Formula, Space group, System, Functional, Remark, Result
cubic carbon (C), Fd-3m, "Mg–vacancy pair (VC–MgC), spin magnetic moments of 0 and 1 μB in charge states 0 and -1, respectively, metastable in charge state -1", HISS, may be a broken-symmetry spin state, mass-weighted atomic displacement between the relaxed 0 and -1 charge states 0.54 amu^½ Å; largest atomic displacement between the 0 and -1 charge states 0.07 Å
"clean ZnO(10-10) surface (wurtzite, B4)", -, "reaction WF5* → WF4* + F* (further dissociation; following WF6 → WF5* + F*; the grafted W is bonded to one O of the surface), in-plane supercell area 1.34 nm²", rev-vdW-DF2//r²SCAN+rVV10, not checked against measurements; the initial surface has a lower form, energy change of the reaction 0.13 eV; reaction energy into the product at the optimal site identified -1.16 eV
reaction Al(CH3)2Cl* → Al(CH3)2* + Cl* on Al-terminated γ-TiAl(110) precovered with 8.8 CH3 per nm², -, slab cell with a surface area of 1.37 nm², rev-vdW-DF2, "this method missed its lab check on clean surfaces' barriers; the layer has a lower arrangement that the search missed; the barrier may be too high, as the path starts above the reactants' lowest state; the saddle has no imaginary mode on a rigid slab; the surface itself rearranges; counts from the reactant's rearranged layer; the top may be too high, as its layer is in a higher form than the reactant's; the search may have missed a lower arrangement of the layer; may include a further rebuilding of the surface; the layer is metastable; it binds differently on the clean surface", "change in transition-state energy from the clean surface, with both energies relative to the gas 2.03 eV"
m-phase HfO2(001) contacted on both sides by Ti3AlC(001), -, Hf atom (bonded to 6 O at 2.04 to 2.47 Å and 1 H at 2.05 Å; bonded to the added H; 2.9 Å into the monoclinic HfO2(001) from the electrode's outer plane) at interstitial H (1.8 Å into the monoclinic HfO2(001) from the electrode's outer plane) in a stack, r²SCAN, one small model of the interface; the stack's own moments are left out, q_Bader(Hf) in the ground state 2.56 e; number of electrons gained by the core-ionized atom in bands within ~1 eV of EF 0.67